{"formula": "crystalline HfYC₂ in contact with ZrO₂", "xc": "DFT-r2SCAN", "remark": "a learned potential made the glass", "work function of the parted electrode [eV]": 4.210, "unrelaxed work of separation [J/m²]": 4.421}
{"formula": "1L MoTe₂ contacted by Cu(111)", "xc": "r2SCAN+rVV10", "unrelaxed work of separation [J/m²]": 1.061, "spacing [Å]": 2.528, "work function of the contact [eV]": 4.767, "change of vacuum level on adding the sheet [eV]": -0.542}
{"formula": "Ge/GaAs₀.₂₅P₀.₆₂₅Sb₀.₁₂₅ interface, pseudomorphic on GaAs(110)", "xc": "HSE06 + SOC", "remark": "this method failed a lab check: barrier for electrons", "electron barrier from the first layer into the second [eV]": 0.249}
{"formula": "orthorhombic NiSi(001)/trigonal CaMg₂Sb₂(101̄1)", "xc": "r2SCAN+rVV10 with HSE06 band edges", "remark": "this method failed a lab check: a barrier's change between two metals on one substrate", "electron barrier [eV]": 0.55, "hole barrier [eV]": 0.62}